Computed values

At the r2SCAN level, barium orthogermanate [P2_1/c, monoclinic] shows an effective mass of holes in the b direction of 2.8 m₀, a hole effective mass at 25 degrees from the direction perpendicular to the bc plane of 4.3 m₀ and a hole effective mass mh* at 25° from [001] of 21 m₀.
According to r2SCAN+rVV10, C14H13N3O2S [P-1, triclinic] has a first-neighbor distance r(C–H) of 1.08 Å, a first-neighbor distance r(C–O) of 1.22 Å, a first-neighbor distance r(C–N) of 1.30 Å, a NN N–N separation of 1.35 Å, a NN C–C separation of 1.38 Å and a first-neighbor distance r(C–S) of 1.72 Å.
According to r2SCAN, AmI3O9 [P21/c] has an electron effective mass along the b axis of 24 m₀.
At the r2SCAN+U level, strontium ferrate(IV) [C222_1, orthorhombic] shows a Néel temperature TN of 253 K, a MFA critical temperature Tc of 472 K, a Curie-Weiss temperature θCW of 288 K, a bandwidth of the spin-wave dispersion of 108 meV, a spin-wave velocity vsw (maximum) of 8.6 km s⁻¹ and a minimum magnon velocity v_min of 5.1 km s⁻¹. Experiment gives SrFeO3 (perovskite, Pm-3m) a Néel temperature of 134 K.
According to r2SCAN, La2MgGa3Al4 [P-4m2, tetragonal] has a reflectance (λ = 450 nm) of 59 %, a reflectance (λ = 550 nm) of 56 %, a reflectance (λ = 633 nm) of 57 % and a reflectance (λ = 650 nm) of 58 %.
At the r2SCAN level, Gd3Y13O24 [C2] shows an average QTAIM charge of Gd of 2.12 e, an average QTAIM charge of Y of 2.21 e and an average QTAIM charge of O of -1.46 e.
According to r2SCAN, Sc2MgZnGa2 [P-6m2, hexagonal] has an unscreened intraband plasma energy of 3.59 eV, an unscreened plasma energy (minimum over polarisation directions) of 2.95 eV, a lowest plasmon energy of 13.76 eV, a plasmonic FOM (−Re ε/Im ε) at 633 nm of 0.00, a total solar absorptance of an opaque surface of 46 % and a daylight transmission at 10 nm thickness of 32 %.
According to r2SCAN, NbV8Al2 [C2/m, monoclinic] has a n(Nb 4d) per atom summed over filled states of 4.5, a mean energy of the filled niobium 4d states measured from the Fermi level of -2.19 eV, a n(V 3d) per atom summed over filled states of 3.9, a mean energy of the filled vanadium 3d states measured from the Fermi level of -1.61 eV, a n(Al 3p) per atom summed over filled states of 2.6 and a mean energy of the filled aluminum 3p states measured from the Fermi level of -3.13 eV.
At the r2SCAN level, MnAu6Al [I4/mmm, tetragonal] shows an absolute local spin moment on Mn including SOC of 4.09 μB and a total spin magnetic moment with spin-orbit coupling of 4.08 μB per formula unit.
At the r2SCAN level, Mn4Co11Ge5 [R-3m, rhombohedral] shows a Drude plasma energy ħΩ_p of 4.70 eV, an RMS Fermi velocity of 5.28 ×10⁵ m/s, a product of resistivity and mean free path of 13.5 ×10⁻¹⁶ Ω m², a plasma frequency along the direction where it is lowest of 4.31 eV, a plasma frequency along the direction where it is highest of 4.89 eV and a ρλ product along the best axis of 12.0 ×10⁻¹⁶ Ω m².
According to r2SCAN+rVV10, C9H9N3O2 [P-1, triclinic] has a conduction-band effective mass of 3.20 m₀.
At the r2SCAN level, CaBi3O6 [R-3, rhombohedral] shows a stiffness matrix element C15 of -1.0 GPa.